Computed values

When AlGaSe$_2$ [Cm] (on the lattice of AlGaTe2) is calculated with r2SCAN+D3(BJ), the hole eff. mass (directional harmonic avg.) is 0.725 m_e.
When C$_{10}$H$_{10}$At$_2$N$_2$Pd [C2/m] is calculated with DFT-HSE06 (remark: doubtful), the hole eff. mass (directional harmonic avg.) is 0.574 m_e.
We ran mBJ on CaO$_4$Sr [C2] and found that its hole eff. mass (directional harmonic avg.) is 2.019 m_e.
We ran DFT-PBEsol on Ge$_4$SSe$_4$Sr [Immm] (remark: doubtful) and found that its hole eff. mass (directional harmonic avg.) is 0.089 m_e.